Calculated properties

Compound & Space group & Method & Result \\
\hline
triclinic C₁₁H₁₂N₂OS & P1̄ & r²SCAN+rVV10 & average atomic basin volume of carbon from Bader analysis 9.0 Å3; average atomic basin volume of hydrogen from Bader analysis 6.3 Å3; average atomic basin volume of oxygen from Bader analysis 16.8 Å3; average atomic basin volume of nitrogen from Bader analysis 14.2 Å3; average atomic basin volume of sulfur from Bader analysis 22.5 Å3 \\
MgAg7In2Sn2 & I4/mmm & DFT-r2SCAN & average atomic basin volume of magnesium from Bader analysis 6.0 Å3; average atomic basin volume of silver from Bader analysis 20.9 Å3; average atomic basin volume of indium from Bader analysis 22.0 Å3; average atomic basin volume of tin from Bader analysis 26.1 Å3 \\
tetragonal NbW₂ & I4/mmm & DFT-r2SCAN & average atomic basin volume of niobium from Bader analysis 14.1 Å3; average atomic basin volume of tungsten from Bader analysis 17.7 Å3 \\
TiRhPd2 & P4/mmm & DFT-r2SCAN & average atomic basin volume of titanium from Bader analysis 9.4 Å3; average atomic basin volume of rhodium from Bader analysis 16.5 Å3; average atomic basin volume of palladium from Bader analysis 16.0 Å3 \\
La2Pd6Si3 & P-62m & DFT-r2SCAN & average atomic basin volume of lanthanum from Bader analysis 20.4 Å3; average atomic basin volume of palladium from Bader analysis 20.0 Å3; average atomic basin volume of silicon from Bader analysis 14.9 Å3 \\
tetragonal YNbGe & I4/mmm & DFT-r2SCAN & average atomic basin volume of yttrium from Bader analysis 17.1 Å3; average atomic basin volume of niobium from Bader analysis 18.3 Å3; average atomic basin volume of germanium from Bader analysis 27.9 Å3 \\
PuP & Fm-3m & DFT-r2SCAN & average atomic basin volume of plutonium from Bader analysis 20.7 Å3; average atomic basin volume of phosphorus from Bader analysis 26.2 Å3 \\
trigonal MgZnPbAs₂ & P3m1 & DFT-r2SCAN & average atomic basin volume of magnesium from Bader analysis 6.6 Å3; average atomic basin volume of zinc from Bader analysis 17.1 Å3; average atomic basin volume of lead from Bader analysis 26.1 Å3; average atomic basin volume of arsenic from Bader analysis 33.3 Å3 \\
monoclinic Rb₂K₂Hg₂O & C2/m & DFT-r2SCAN & average atomic basin volume of rubidium from Bader analysis 33.8 Å3; average atomic basin volume of potassium from Bader analysis 27.0 Å3; average atomic basin volume of mercury from Bader analysis 52.6 Å3; average atomic basin volume of oxygen from Bader analysis 22.1 Å3 \\
Ac6TcO12 & R-3 & DFT-r2SCAN & average atomic basin volume of actinium from Bader analysis 22.4 Å3; average atomic basin volume of technetium from Bader analysis 9.6 Å3; average atomic basin volume of oxygen from Bader analysis 15.8 Å3 \\
orthorhombic Ta₂NbGe₆ & C222 & DFT-r2SCAN & average atomic basin volume of tantalum from Bader analysis 14.9 Å3; average atomic basin volume of niobium from Bader analysis 14.4 Å3; average atomic basin volume of germanium from Bader analysis 16.7 Å3 \\
tetragonal Ba₄GeP & I4₁/amd & DFT-r2SCAN & average atomic basin volume of barium from Bader analysis 34.2 Å3; average atomic basin volume of germanium from Bader analysis 58.2 Å3; average atomic basin volume of phosphorus from Bader analysis 46.7 Å3 \\